BaCu2GaS4 in I-42m was studied in vdW-DF3-opt1, where its density of states N(E) averaged over approximately E_F ± 0.2 eV equals 0.448 states/eV per atom. Within WC, CrMoCN in P3m1, No. 156 ((0001) in-plane biaxial strain of -1%) is found to have a density of states N(E) averaged over approximately E_F ± 0.2 eV of 0.474 states/eV per atom and an average Fermi velocity of 4.296 10⁵ m/s. Within SCAN, SrPdMnGe2 in I-4m2 is found to have a density of states N(E) averaged over approximately E_F ± 0.2 eV of 0.377 states/eV per atom, a spin polarization around the Fermi energy of 31.28 % and a maximum atom-resolved spin moment of 3.599 μ_B. HfZrRuCo in F-43m, No. 216 was studied in hybrid DFT (HSE06), where its density of states N(E) averaged over approximately E_F ± 0.2 eV equals 0.301 states/eV per atom, its spin polarization around the Fermi energy equals 47.13 %, its G_H equals 86.07 GPa, its modulus of elasticity (Hill average) equals 220.2 GPa, its single-crystal elastic constant C11 equals 285.0 GPa and its single-crystal elastic constant C12 equals 106.6 GPa. Within DFT (PBEsol), Pd3In in Fm-3m, No. 225 (in the Pd3Al lattice) is found to have a density of states N(E) averaged over approximately E_F ± 0.2 eV of 0.361 states/eV per atom and an average Fermi velocity of 7.264 10⁵ m/s. W2B in I4/mcm, No. 140 (pressurized to 9 GPa) was studied in r2SCAN-L, where its density of states N(E) averaged over approximately E_F ± 0.2 eV equals 0.552 states/eV per atom. CuZr2Sb3 in P-4m2 (+2% biaxial strain in the (001) plane, other dimensions held) was studied in DFT (PBEsol), where its density of states N(E) averaged over approximately E_F ± 0.2 eV equals 0.574 states/eV per atom, its strain energy equals 11.51 meV/atom and its average in-plane stress (tensile positive) equals 4.255 GPa. Te in Pm-3m was studied in GW (G0W0@PBEsol), where its density of states N(E) averaged over approximately E_F ± 0.2 eV equals 0.549 states/eV per atom and its average Fermi velocity equals 16.01 10⁵ m/s. YTiNbIr2 in I-4m2, No. 119 was studied in HSE03, where its density of states N(E) averaged over approximately E_F ± 0.2 eV equals 0.544 states/eV per atom. Within vdW-DF, TiNiSi4 in F222, No. 22 (in the TiNiGe4 lattice) is found to have a density of states N(E) averaged over approximately E_F ± 0.2 eV of 0.566 states/eV per atom. NbAu5 in Cmmm, No. 65 (biaxially strained by +2% in the (001) plane, cell otherwise fixed) was studied in hybrid DFT (HSE06), where its density of states N(E) averaged over approximately E_F ± 0.2 eV equals 0.577 states/eV per atom, its strain energy equals 12.95 meV/atom and its average in-plane stress (tensile positive) equals 5.608 GPa. Pt6GaSn in Fm-3m, No. 225 was studied in DFT (r2SCAN), where its density of states N(E) averaged over approximately E_F ± 0.2 eV equals 0.487 states/eV per atom. Mg2ZnAl in Amm2 was studied in DFT-LDA, where its density of states N(E) averaged over approximately E_F ± 0.2 eV equals 0.369 states/eV per atom, its average Fermi velocity equals 9.311 10⁵ m/s and its relative energy E_rel (reference: P63/mmc structure) equals -55.44 meV/atom. Within DFT-LDA, rock salt YTe in Fm-3m, No. 225 is found to have a density of states N(E) averaged over approximately E_F ± 0.2 eV of 0.521 states/eV per atom and an average Fermi velocity of 8.496 10⁵ m/s. Ir3Se2Te4 in C2/m, No. 12 (-1.5% uniaxial strain parallel to [100]) was studied in hybrid DFT (HSE06), where its density of states N(E) averaged over approximately E_F ± 0.2 eV equals 0.145 states/eV per atom. Hg2Mn2SeTe3 in P3m1, No. 156 was studied in WC, where its density of states N(E) averaged over approximately E_F ± 0.2 eV equals 0.066 states/eV per atom, its spin polarization around the Fermi energy equals 33.20 % and its maximum atom-resolved spin moment equals 4.257 μ_B. HfTi3Bi2P2 in P3m1, No. 156 was studied in DFT-LDA, where its density of states N(E) averaged over approximately E_F ± 0.2 eV equals 0.367 states/eV per atom, its G_H equals 71.68 GPa, its modulus of elasticity (Hill average) equals 180.2 GPa, its single-crystal elastic constant C11 equals 190.2 GPa, its single-crystal elastic constant C12 equals 81.86 GPa and its single-crystal elastic constant C13 equals 93.64 GPa. Ni7Sn in P-6m2, No. 187 was studied in AM05, where its density of states N(E) averaged over approximately E_F ± 0.2 eV equals 1.576 states/eV per atom, its spin polarization around the Fermi energy equals -59.71 % and its maximum atom-resolved spin moment equals 0.584 μ_B. Within hybrid DFT (HSE06), YRu in Pm-3m, No. 221 (-0.75% uniaxial strain parallel to [111]) is found to have a density of states N(E) averaged over approximately E_F ± 0.2 eV of 0.487 states/eV per atom, an average Fermi velocity of 9.115 10⁵ m/s, a strain energy of 0.336 meV/atom and a uniaxial stress (+ tensile, − compressive) of -0.703 GPa. Within HSE12s, Au3Cu in Imm2, No. 44 is found to have a density of states N(E) averaged over approximately E_F ± 0.2 eV of 0.242 states/eV per atom and an average Fermi velocity of 11.99 10⁵ m/s. Within DFT-LDA, AuAg2Se2 in C2/m (on the lattice of AuAg2S2) is found to have a density of states N(E) averaged over approximately E_F ± 0.2 eV of 0.417 states/eV per atom. Within rev-vdW-DF2, WV2S2Se4 in P3m1, No. 156 (+3% shear, axes [11-20] and [1-100]) is found to have a density of states N(E) averaged over approximately E_F ± 0.2 eV of 0.321 states/eV per atom, a spin polarization around the Fermi energy of -5.92 %, a maximum atom-resolved spin moment of 0.804 μ_B, a strain energy of 3.276 meV/atom and a σ_shear of 1.754 GPa. La3SnO2 in I4/mmm, No. 139 was studied in AM05, where its density of states N(E) averaged over approximately E_F ± 0.2 eV equals 0.408 states/eV per atom. Within rev-vdW-DF2, Nb2CSe2 in R-3m is found to have a density of states N(E) averaged over approximately E_F ± 0.2 eV of 0.221 states/eV per atom. Within DFT (r2SCAN), Co3PtNi2 in P2/m, No. 10 is found to have a density of states N(E) averaged over approximately E_F ± 0.2 eV of 0.734 states/eV per atom, a spin polarization around the Fermi energy of -61.02 % and a maximum atom-resolved spin moment of 2.058 μ_B. Within hybrid DFT (HSE06), ZrTi5Ga2O2 in Amm2, No. 38 is found to have a density of states N(E) averaged over approximately E_F ± 0.2 eV of 0.438 states/eV per atom. BaPt2Si in Pmmn, No. 59 was studied in optPBE-vdW, where its density of states N(E) averaged over approximately E_F ± 0.2 eV equals 0.388 states/eV per atom. Within DFT-LDA, Au5AgP in P4/mmm, No. 123 is found to have a density of states N(E) averaged over approximately E_F ± 0.2 eV of 0.324 states/eV per atom. Within OFR2, MnB4 in Immm, No. 71 is found to have a density of states N(E) averaged over approximately E_F ± 0.2 eV of 0.120 states/eV per atom, a spin polarization around the Fermi energy of -19.90 % and a maximum atom-resolved spin moment of 0.621 μ_B. Within AM05+SOC, ReMoP2 in P63/mmc, No. 194 is found to have a density of states N(E) averaged over approximately E_F ± 0.2 eV of 0.404 states/eV per atom. MgTiFe4 in F-43m was studied in DFT (PBEsol) (remark: doubtful), where its density of states N(E) averaged over approximately E_F ± 0.2 eV equals 0.738 states/eV per atom, its spin polarization around the Fermi energy equals 23.82 %, its G_H equals 92.71 GPa, its modulus of elasticity (Hill average) equals 234.3 GPa, its single-crystal elastic constant C11 equals 267.4 GPa and its single-crystal elastic constant C12 equals 114.0 GPa. CoCuAl2 in I4/mmm (+2% uniaxial strain along [110]) was studied in TM, where its density of states N(E) averaged over approximately E_F ± 0.2 eV equals 0.487 states/eV per atom.